Formula, Space group, System, Theory, Remark, Mean outward relaxation of the nearest neighbours around the defect [Å], Maximum host-atom displacement [Å]
HfTi3C2, P-3m1, "neutral C vacancy (next to 6 Ti), 36-atom cell", r2SCAN meta-GGA, -, 0.062, 0.063
rhombohedral Sn2Si7C, "R3m, rhombohedral", "neutral C antisite on the Si site (site 5 of 7), 40-atom simulation cell", r2SCAN meta-GGA, -, -0.302, 0.346
tetragonal Cd2La2PSbO2, "P4mm, tetragonal", "neutral La vacancy defect (site 1 of 2), 32-atom simulation cell", r2SCAN meta-GGA, -, 0.282, 0.285
monoclinic Bi2Ba4O, "P21/m, monoclinic", "neutral Ba vacancy defect (site 2 of 3), 28-atom simulation cell", r2SCAN meta-GGA, "doubtful: the cell, or its vacuum, may be too small for this result", 0.145, 0.960
hexagonal Pb7F12Cl2, "P-6, hexagonal", "neutral Pb vacancy defect (next to 7 F), 42-atom simulation cell", HSE06 hybrid DFT, -, 0.309, 0.651
BiTeO4, Cc, "neutral Te-on-Bi antisite (8-fold site), 24-atom cell", r2SCAN meta-GGA, -, -0.039, 0.273
tetragonal Al2Mo5Ti, "P-4m2, tetragonal", "neutral Ti vacancy defect, 32-atom simulation cell", r2SCAN meta-GGA, -, -0.005, 0.084
rhombohedral Tl2Pd3S2, "R-3m, rhombohedral", "neutral S antisite on the Tl site (6-fold site), 28-atom simulation cell", r2SCAN meta-GGA, -, -0.182, 0.271
orthorhombic Cu10HfY, "Pmmm, orthorhombic", "neutral Cu vacancy defect (site 1 of 5), 24-atom simulation cell", r2SCAN meta-GGA, -, -0.112, 0.197
K2WO3S, C2/m, "neutral W vacancy, 28-atom cell", HSE06 hybrid DFT, -, -0.275, 2.124
Fe4Co4Ni5, I4/m, "neutral Co vacancy, 26-atom cell", r2SCAN meta-GGA, -, -0.028, 0.108
Sr4CaTe5, I4/mmm, "neutral Te vacancy (next to 6 Sr), 30-atom cell", r2SCAN meta-GGA, -, -0.048, 0.075
rhombohedral GaScY6N8, "R-3m, rhombohedral", "neutral Y vacancy defect (site 2 of 3), 48-atom simulation cell", r2SCAN meta-GGA, -, 0.182, 0.185
MgGa3, I4/mmm, "neutral Mg vacancy, 36-atom cell", r2SCAN meta-GGA, -, -0.117, 0.220
monoclinic HgSn5Se6, "C2/m, monoclinic", "neutral Se vacancy defect (site 1 of 2), 36-atom simulation cell", r2SCAN meta-GGA, -, -0.251, 1.346
tetragonal YCa8, "I4/mmm, tetragonal", "neutral Ca vacancy defect (next to 10 Ca and 2 Y), 27-atom simulation cell", r2SCAN meta-GGA, -, -0.018, 0.211
hexagonal HgCd2S3, "P63mc, hexagonal", "neutral S antisite on the Hg site, 36-atom simulation cell", r2SCAN meta-GGA, -, -0.055, 1.254
orthorhombic AlCrSe3, "Cmc21, orthorhombic", "neutral Se antisite on the Al site, 30-atom simulation cell", r²SCAN+rVV10, -, 0.226, 0.564
trigonal Al4CuNi, "P-3m1, trigonal", "neutral Cu vacancy defect, 24-atom simulation cell", r2SCAN meta-GGA, -, -0.025, 0.051
rhombohedral Zn3Cd5S6Te2, "R3m, rhombohedral", "neutral S vacancy defect (site 5 of 6), 48-atom simulation cell", r2SCAN meta-GGA, -, -0.443, 0.800
monoclinic Ge5Si11, "Cm, monoclinic", "neutral Ge vacancy defect (site 4 of 5), 32-atom simulation cell", r2SCAN meta-GGA, doubtful: a label or description may not fit the structure that was computed, -0.607, 2.051
tetragonal Au4VSc, "P4/mmm, tetragonal", "neutral vanadium vacancy defect, 24-atom simulation cell", r2SCAN meta-GGA, -, -0.058, 0.094
Sc2IrAl, P4/mmm, "neutral Sc-on-Al antisite, 32-atom cell", r2SCAN meta-GGA, -, 0.008, 0.102
cubic CuIrMo6, "Pm-3, cubic", "neutral Mo vacancy defect, 32-atom simulation cell", r2SCAN meta-GGA, -, -0.040, 0.143